At the r2SCAN on HSE06 geometries level, Ga on Si's site next to a vacancy of Si in diamond cubic Si (Fd-3m) (charge -1, spin 1, about C3v symmetry, nucleus: Si with 4 Si at 2.35 to 2.37 Å, 2.37 Å from the atom with the most spin, mean of 6 alike) shows a Voronoi spin population of the atom of 0.041 electrons. At the PBEsol on HSE06 geometries level, substitutional N in diamond-cubic Ge (at the measured lattice, charge 0, spin 1/2, about C3v symmetry, nucleus: Ge with 4 Ge at 2.45 to 2.47 Å, 6.35 Å from the atom with the most spin, mean of 6 alike) (remark: probably depends on the cell's size; sensitive to the k-mesh) shows a Voronoi spin population of the atom of 0.010 electrons. According to DD-PBE0 on HSE06 geometries, a complex of a N atom occupying an O lattice site and a native Zn interstitial in wurtzite ZnO (charge +2, spin 1/2, about C1 symmetry, nucleus: Zn with 4 O at 1.92 to 2.26 Å, 1 N at 2.11 Å and 5 Zn at 2.48 to 2.65 Å, part of the defect, 2.11 Å from the atom with the most spin) has a Voronoi spin population of the atom of 0.001 electrons. According to PBEsol on HSE06 geometries, a complex of antisite N on the O sublattice and a vacancy on the O sublattice in sinoite (Si2N2O) (charge +2, spin 1/2, about Cs symmetry, nucleus: Si with 1 O at 1.62 Å and 3 N at 1.72 to 1.73 Å, 3.22 Å from the atom with the most spin, mean of 2 alike) has a Voronoi spin population of the atom of 0.000 electrons.